Simulation summary

At the LAK ΔSCF on r2SCAN geometries level, a Ga atom (with a share of the trapped electrons; neighbours O at 1.84, 1.87 and 1.99 Å; nearest metal Ga at 2.57 Å; 1.45 Å from the defect) at an O vacancy (charge 0; the missing O was bonded to 2 Ga and 1 Zn; nearest metals Ga at 1.4 Å, Ga at 1.6 Å, Zn at 2.2 Å, Ga at 3.3 Å and In at 3.3 Å) in amorphous InGaZnO4 of low density (5.24 g/cm³) (remark: not checked against measurements; a learned potential made the glass) shows a Ga 2p core-level binding energy shift relative to the Ga average in the defect-free film of -0.22 eV.
According to HSE06 ΔSCF on r2SCAN geometries, the C_O–V_O complex in β-gallia (space group C2/m, No. 12) (charge -2, on the O site with 3 Ga at 1.84 to 1.94 Å and the O site with 4 Ga at 1.87 to 2.07 Å, atom: Ga with 4 O at 1.92 to 2.28 Å and 1 C at 1.93 Å, 1.9 Å from the defect) (remark: such values missed their lab check, which had only other elements) has a Ga 2p BE shift referenced to the same crystallographic site in the pristine host of -1.41 eV and a ΔEB(Ga 2p) relative to the perfect-crystal Ga site average of -1.45 eV.